DFT results

| formula | case | lab value | functional | computed electronic band gap [eV] |
|---|---|---|---|---|
| hexagonal chromium disilicide | uniaxial [0001] strain of +3% | unstrained CrSi2 (C40, P6222): band gap = 0.35 eV (single crystal) | PBE | 0.38 |